First-principles data

| crystal | space group | case | theory | remark | result |
|---|---|---|---|---|---|
| Tl4InI5 | - | thin (010)-oriented layer, ca. 10 Å thick | HSE06 | - | electron affinity 2.72 eV |
| rhombohedral La2CoCrO6 | R-3, No. 148 | V_La^{0}, 40 atoms per supercell | PBEsol | - | mean outward shift of the defect site's first shell of neighbours 0.135 Å; largest shift of a host atom 0.178 Å |
| monoclinic NbW2S4Te2 | Cm, No. 8 | - | HSEsol | - | calculated band gap 0.00 eV |
| hexagonal CrRu3 | P6_3/mmc, No. 194 | - | PBEsol | - | bulk modulus 327 GPa |
| TiRu3P2 | Pmc21 | (010) surface, 13.6 Å film | PBEsol | - | surface energy 2.53 J/m2 |
| tetragonal CdZn2STe2 | I-4m2, No. 119 | V_Te^{0}, 30-atom simulation cell, with respect to the elemental phases | r2SCAN | - | defect formation energy 2.23 eV |
| monoclinic NbMo3S3Se5 | Cm, No. 8 | Bi_S (next to 2 Mo and 1 Nb), 1 out of 6 | r2SCAN+D3(BJ) | doubtful: the average over energy may be far from the value at the Fermi level itself, and can even change the other way | density of states within about 0.4 eV of the Fermi level 0.255 states/eV per atom |
| monoclinic SrWO4 (strontium tungstate) | P2/c, No. 13 | - | HSE06 | - | calculated smallest direct gap 5.009 eV |
| tetragonal ordered Mg0.25Zn0.75Pt | I4/mmm, No. 139 | Cd_Zn (next to 4 Mg and 8 Pt), 1 out of 15 | MS-B86bl | doubtful: it includes the strain energy of another functional's geometry | substitution energy 0.68 eV |
| monoclinic InB5P3As3 | Cm, No. 8 | - | PBEsol | - | density of states within about 0.4 eV of the Fermi level 0.116 states/eV per atom |
| TiIrRhIn | I-4m2 | Sc substituting for Ti, 1 in 8 | r2SCAN+rVV10 | - | substitution energy -0.35 eV |
| tetragonal TaNb2Ge2 | P4/mbm, No. 127 | Al_Ge, 1 out of 12 | PBEsol | - | substitution energy 0.21 eV |